Task: estimate the DFT-r2SCAN result for Ga5 Ir1 Ru4 in P4/mmm.
Answer: colour CIELAB (L*) 66, colour CIELAB (a*) -3, colour CIELAB (b*) -9 and colour CIELAB (C*) 10

Q: What does DFT-r2SCAN give for A15 Nb3Al in Pm-3n?
A: The colour CIELAB (L*) is 81, the colour CIELAB (a*) is 1, the colour CIELAB (b*) is 4 and the colour CIELAB (C*) is 5.

Task: estimate the DFT-r2SCAN result for Fe2 Mn1 N1 Ni1 in P4/mmm.
Answer: colour CIELAB (L*) 73, colour CIELAB (a*) -1, colour CIELAB (b*) -3 and colour CIELAB (C*) 3

Q: What does DFT-r2SCAN give for Hf5 N8 Sc3 in R-3m?
A: The colour CIELAB (L*) is 96, the colour CIELAB (a*) is -15, the colour CIELAB (b*) is 45 and the colour CIELAB (C*) is 47.

Task: estimate the DFT-r2SCAN result for Ge6 Pd4 Y5 in Immm.
Answer: colour CIELAB (L*) 74, colour CIELAB (a*) 0.00, colour CIELAB (b*) 0.00 and colour CIELAB (C*) 0.00

Task: estimate the DFT-r2SCAN result for Y3Rh2Zn9 in Immm.
Answer: colour CIELAB (L*) 83, colour CIELAB (a*) 2, colour CIELAB (b*) 11 and colour CIELAB (C*) 11

Q: What does DFT-r2SCAN give for Al1 Hf1 N1 Y2 in P4/mmm?
A: The colour CIELAB (L*) is 78, the colour CIELAB (a*) is -1, the colour CIELAB (b*) is -2 and the colour CIELAB (C*) is 2.

Task: estimate the DFT-r2SCAN result for Nb1 Pd2 in I4/mmm.
Answer: colour CIELAB (L*) 76, colour CIELAB (a*) -1, colour CIELAB (b*) -4 and colour CIELAB (C*) 4

Task: estimate the DFT-r2SCAN result for Mg2TiRh4Ge in P4/mmm.
Answer: colour CIELAB (L*) 77, colour CIELAB (a*) -1, colour CIELAB (b*) 0.00 and colour CIELAB (C*) 1

Task: estimate the DFT-r2SCAN result for Co2 K1 S2 in I4/mmm.
Answer: colour CIELAB (L*) 62, colour CIELAB (a*) -20, colour CIELAB (b*) 8 and colour CIELAB (C*) 21

Q: What does DFT-r2SCAN give for Ga1 Rh2 Zr2 in Immm?
A: The colour CIELAB (L*) is 74, the colour CIELAB (a*) is 7, the colour CIELAB (b*) is 1 and the colour CIELAB (C*) is 7.

Task: estimate the DFT-r2SCAN result for Au4 Sr1 Zn2 in I4/mmm.
Answer: colour CIELAB (L*) 87, colour CIELAB (a*) -1, colour CIELAB (b*) 1 and colour CIELAB (C*) 2

Q: What does DFT-r2SCAN give for Ca2ZnSi3 in Fmmm?
A: The colour CIELAB (L*) is 63, the colour CIELAB (a*) is 2, the colour CIELAB (b*) is -15 and the colour CIELAB (C*) is 15.

Q: What does DFT-r2SCAN give for Cu7 La2 Zn3 in P2/m?
A: The colour CIELAB (L*) is 81, the colour CIELAB (a*) is 8, the colour CIELAB (b*) is 13 and the colour CIELAB (C*) is 15.

Q: What does DFT-r2SCAN give for Y3Pd2Ag2 in Cmmm?
A: The colour CIELAB (L*) is 73, the colour CIELAB (a*) is 5, the colour CIELAB (b*) is 6 and the colour CIELAB (C*) is 8.

Q: What does DFT-r2SCAN give for TaNiRhPt in I-4m2?
A: The colour CIELAB (L*) is 78, the colour CIELAB (a*) is -2, the colour CIELAB (b*) is -4 and the colour CIELAB (C*) is 5.

Task: estimate the DFT-r2SCAN result for Pt3 Ru3 Ta2 in Pmmm.
Answer: colour CIELAB (L*) 82, colour CIELAB (a*) -1, colour CIELAB (b*) 0.00 and colour CIELAB (C*) 1

Task: estimate the DFT-r2SCAN result for tulameenite (FePt2Cu).
Answer: colour CIELAB (L*) 83, colour CIELAB (a*) 2, colour CIELAB (b*) -1 and colour CIELAB (C*) 2

Q: What does DFT-r2SCAN give for Ba1 Si1 in Cmcm?
A: The colour CIELAB (L*) is 70, the colour CIELAB (a*) is -4, the colour CIELAB (b*) is -2 and the colour CIELAB (C*) is 5.

Task: estimate the DFT-r2SCAN result for Ba6 In2 N1 in Fm-3m.
Answer: colour CIELAB (L*) 68, colour CIELAB (a*) -3, colour CIELAB (b*) 16 and colour CIELAB (C*) 16

Task: estimate the DFT-r2SCAN result for In8 Sb1 in I4/mmm.
Answer: colour CIELAB (L*) 94, colour CIELAB (a*) 0.00, colour CIELAB (b*) 1 and colour CIELAB (C*) 1

Q: What does DFT-r2SCAN give for MnRh2Ir in I4/mmm?
A: The colour CIELAB (L*) is 86, the colour CIELAB (a*) is 1, the colour CIELAB (b*) is 0.00 and the colour CIELAB (C*) is 1.

Task: estimate the DFT-r2SCAN result for Sr3Ag4Zn4 in Immm.
Answer: colour CIELAB (L*) 88, colour CIELAB (a*) 0.00, colour CIELAB (b*) 0.00 and colour CIELAB (C*) 0.00

Task: estimate the DFT-r2SCAN result for Ag6 Au5 In1 in Immm.
Answer: colour CIELAB (L*) 92, colour CIELAB (a*) 0.00, colour CIELAB (b*) 12 and colour CIELAB (C*) 12

Task: estimate the DFT-r2SCAN result for C14 ZrOs2.
Answer: colour CIELAB (L*) 83, colour CIELAB (a*) 0.00, colour CIELAB (b*) 3 and colour CIELAB (C*) 3

Task: estimate the DFT-r2SCAN result for Co in P6/mmm.
Answer: colour CIELAB (L*) 86, colour CIELAB (a*) 1, colour CIELAB (b*) 2 and colour CIELAB (C*) 2

Q: What does DFT-r2SCAN give for Ba2CuAu6Bi in C2/m?
A: The colour CIELAB (L*) is 80, the colour CIELAB (a*) is 0.00, the colour CIELAB (b*) is 6 and the colour CIELAB (C*) is 6.

Task: estimate the DFT-r2SCAN result for Ag1 Mg6 Pd10 in P-31m.
Answer: colour CIELAB (L*) 81, colour CIELAB (a*) 1, colour CIELAB (b*) 4 and colour CIELAB (C*) 4

Task: estimate the DFT-r2SCAN result for Au4 Zn3 Zr2 in C2/m.
Answer: colour CIELAB (L*) 78, colour CIELAB (a*) 1, colour CIELAB (b*) 2 and colour CIELAB (C*) 2

Task: estimate the DFT-r2SCAN result for La5 Mg1 S8 in I-4.
Answer: colour CIELAB (L*) 53, colour CIELAB (a*) 1, colour CIELAB (b*) -7 and colour CIELAB (C*) 7

Task: estimate the DFT-r2SCAN result for As3 Ba2 Cu1 Pt4 in P-4m2.
Answer: colour CIELAB (L*) 74, colour CIELAB (a*) -4, colour CIELAB (b*) 7 and colour CIELAB (C*) 8

Q: What does r2SCAN+rVV10 give for Ba1 O1 Si1 Sr2 in P4/mmm?
A: The colour CIELAB (L*) is 67, the colour CIELAB (a*) is 0.00, the colour CIELAB (b*) is -1 and the colour CIELAB (C*) is 1.